Calculated properties

NiRh [P4/mmm] by r2SCAN => crystallographic density Dx 10.77 g/cc, decomposition energy ΔEd (compound minus competing phases) 38 meV atom⁻¹, cohesive energy 5.01 eV atom⁻¹, DOS at EF 1.00 per eV per atom
strontium indium fluoride (SrInF5) [C2/c, monoclinic] by r2SCAN => crystallographic density Dx 5.54 g/cc, decomposition energy ΔEd (compound minus competing phases) -4 meV atom⁻¹, cohesive energy 4.68 eV atom⁻¹
LiBa2ZnFeN3 [Cc] by r2SCAN => crystallographic density Dx 5.16 g/cc, decomposition energy ΔEd (compound minus competing phases) 94 meV atom⁻¹, cohesive energy 3.79 eV atom⁻¹
La3Ni2Ge2 [Immm] by PBEsol => crystallographic density Dx 7.08 g/cc, decomposition energy ΔEd (compound minus competing phases) 38 meV atom⁻¹, DOS at EF 0.93 per eV per atom
SrCo3O6 [Cmcm] by r2SCAN => crystallographic density Dx 5.08 g/cc, decomposition energy ΔEd (compound minus competing phases) -31 meV atom⁻¹, cohesive energy 5.01 eV atom⁻¹, DOS at EF 0.22 per eV per atom
yttrium phosphide (YP5) [P21/m, monoclinic] by r2SCAN => crystallographic density Dx 3.30 g/cc, cohesive energy 4.16 eV atom⁻¹
CuAlTeSe [Cc, monoclinic] by r2SCAN+rVV10 => crystallographic density Dx 5.12 g/cc, decomposition energy ΔEd (compound minus competing phases) 15 meV atom⁻¹, cohesive energy 3.81 eV atom⁻¹
rhombohedral CdSnO3 by r2SCAN => crystallographic density Dx 7.13 g/cc, decomposition energy ΔEd (compound minus competing phases) 1 meV atom⁻¹, cohesive energy 4.21 eV atom⁻¹ [measured: CdSnO3 (perovskite type, Pnma): density 7.615 g/cm³ (X-ray cell volume)]